{"compound": "Ca2Zn4B4ON", "space_group": "Cmmm, #65", "system": "lattice fixed to that of Ca2Co4B4ON", "method": "PBEsol", "density of states within about 0.4 eV of the Fermi level [states/eV per atom]": 0.220}
{"compound": "Ta2TiMo9", "space_group": "Immm, #71", "method": "PBEsol", "density of states within about 0.4 eV of the Fermi level [states/eV per atom]": 0.577, "shear modulus (Hill average) [GPa]": 102.7, "Young's modulus (Hill average) [GPa]": 271.6, "highest zone-centre vibration of the computed cell [cm⁻¹]": 291.5, "energy of mixing from TaMo3 and TiMo3 in the Fm-3m structure [meV/atom]": -3.191, "Poisson's ratio (Hill average)": 0.322}
{"compound": "In3Se2S2", "space_group": "C2/m, #12", "method": "LDA", "density of states within about 0.4 eV of the Fermi level [states/eV per atom]": 0.201}
{"compound": "WTiZrSnS8", "space_group": "P-1, #2", "method": "r2SCAN+D3(BJ)-ATM", "density of states within about 0.4 eV of the Fermi level [states/eV per atom]": 0.336}
{"compound": "Hg2SnGeAs4", "space_group": "I-42m, #121", "method": "HSE06", "density of states within about 0.4 eV of the Fermi level [states/eV per atom]": 0.076}
{"compound": "MgScCo4", "space_group": "F-43m, #216", "method": "vdW-DF2", "density of states within about 0.4 eV of the Fermi level [states/eV per atom]": 1.098, "spin polarisation near the Fermi level [%]": -58.69, "largest spin moment on one atom [μB]": 1.276}
{"compound": "MnTiNbAu", "space_group": "Cmm2, #35", "method": "HSE06", "density of states within about 0.4 eV of the Fermi level [states/eV per atom]": 0.539, "spin polarisation near the Fermi level [%]": -21.70, "largest spin moment on one atom [μB]": 4.128}
{"compound": "TiNb5C3", "space_group": "P31m", "method": "r2SCAN+SOC", "density of states within about 0.4 eV of the Fermi level [states/eV per atom]": 0.535}
{"compound": "Y4Si3Ge5", "space_group": "C2, #5", "method": "BEEF-vdW", "density of states within about 0.4 eV of the Fermi level [states/eV per atom]": 0.376, "energy of mixing from YSi2 and YGe2 in the I41/amd structure [meV/atom]": 29.37}
{"compound": "Ca2Zn2SiGe", "space_group": "C2/m, #12", "method": "r²SCAN", "density of states within about 0.4 eV of the Fermi level [states/eV per atom]": 0.233, "highest zone-centre vibration of the computed cell [cm⁻¹]": 331.9, "energy of mixing from CaZnSi and CaZnGe in the P63/mmc structure [meV/atom]": -0.093}
{"compound": "Ni6Ga4MgAl", "space_group": "I4/mmm, #139", "method": "PBEsol", "density of states within about 0.4 eV of the Fermi level [states/eV per atom]": 0.512, "shear modulus (Hill average) [GPa]": 54.16, "Young's modulus (Hill average) [GPa]": 145.6, "elastic constant C11 [GPa]": 268.5, "elastic constant C12 [GPa]": 65.46, "elastic constant C13 [GPa]": 137.8}
{"compound": "VIrRh2", "space_group": "P4/mmm", "method": "HSE06", "density of states within about 0.4 eV of the Fermi level [states/eV per atom]": 0.388, "highest zone-centre vibration of the computed cell [cm⁻¹]": 289.0, "energy of mixing from VIr3 and VRh3 in the Pm-3m structure [meV/atom]": -5.656}